First-principles data

Crystal, Case, Theory, Hirshfeld spin population on the 2-dimethylaminoethoxo ligand
gaseous Si(OMe)3(dmae)⁺, "doublet, cation of: (2-dimethylaminoethoxy)trimethoxysilane", ωB97X-D3(BJ), 0.99